DFT results

W(110) surface carrying 4.7 adsorbed fluorine atoms per nm², with no termination before adsorption, reaction F(g) → F(surface), 0.85 nm² cell
functional: RPBE//r²SCAN+rVV10
remark: r2SCAN+rVV10 missed its lab check
mean differential reaction energy over the range from zero to this coverage: -4.48 eV

initially bare Ru(10-10), after adsorbing 6.5 O per nm², reaction O(g) → O(surface), 0.92 nm² cell
functional: rev-vdW-DF2//r²SCAN+rVV10
remark: r2SCAN+rVV10 missed its lab check; r2SCAN+rVV10's magnetism here may be an artefact
mean differential reaction energy over the range from zero to this coverage: -5.89 eV

a-TiO₂(101) (a = anatase), initially bare, with 3.4 O per nm² each replaced by 2 F, reaction O(surface) + 2 HF(g) → 2 F(surface) + H2O(g), 1.16 nm² cell
functional: r²SCAN+rVV10
remark: not checked against measurements
mean differential reaction energy over the range from zero to this coverage: -1.54 eV
incremental reaction energy, averaged from 2.6 per nm² up to this coverage: -1.52 eV

Al(111) surface carrying 29.0 adsorbed fluorine atoms per nm², with no termination before adsorption, reaction HF(g) → F(surface) + 1/2 H2(g), 0.83 nm² cell
functional: r²SCAN+rVV10
remark: this method missed its lab check; a rebuilt layer, which a real surface needn't reach
mean differential reaction energy over the range from zero to this coverage: -2.14 eV

OH-terminated β-Ga₂O₃(010) (5.8 terminal and 5.8 bridging groups per nm²) after exchange of 8.7 OH groups per nm² for fluorine, reaction OH(surface) + 1/2 F2(g) → F(surface) + 1/2 O2(g) + 1/2 H2(g), 1.37 nm² cell
functional: RPBE//r²SCAN+rVV10
remark: not checked against measurements; a rebuilt layer, which a real surface needn't reach
mean differential reaction energy over the range from zero to this coverage: -0.64 eV

initially bare Ge(100), with buckled dimers (p(2×2)), after adsorbing 15.6 F per nm², reaction F(g) → F(surface), 1.28 nm² cell
functional: RPBE//r²SCAN+rVV10
remark: r2SCAN+rVV10 missed its lab check on metals; a rebuilt layer, which a real surface needn't reach
mean differential reaction energy over the range from zero to this coverage: -4.01 eV

Mo(100) surface carrying 7.6 adsorbed nitrogen atoms per nm², with no termination before adsorption, reaction 1/2 N2(g) → N(surface), 0.79 nm² cell
functional: r²SCAN+rVV10
remark: this method missed its lab check; r2SCAN+rVV10's magnetism here may be an artefact
mean differential reaction energy over the range from zero to this coverage: -2.22 eV
incremental reaction energy, averaged from 5.1 per nm² up to this coverage: -1.20 eV

Si₀.₅Ge₀.₅(100)-(2×1) with one H per dimer atom, after substituting I for 4.9 H per nm², reaction H(surface) + HI(g) → I(surface) + H2(g), 1.23 nm² cell
functional: rev-vdW-DF2//r²SCAN+rVV10
remark: r2SCAN+rVV10 missed its lab check on metals; one random arrangement of the alloy
mean differential reaction energy over the range from zero to this coverage: -0.94 eV
incremental reaction energy, averaged from 3.3 per nm² up to this coverage: -0.79 eV